Computed values

Calculations on Ni2HfSi2 in I4/mmm (20 GPa) with PET-MAD-S 1.6 (machine-learned potential) (remark: without LO-TO splitting) yield a highest optical phonon frequency at Γ of 610 cm⁻¹. Calculations on Al2In4PSb5 in P3m1 (under biaxial strain of +3% in the (0001) plane) with GAM (remark: without LO-TO splitting) yield a highest optical phonon frequency at Γ of 305 cm⁻¹.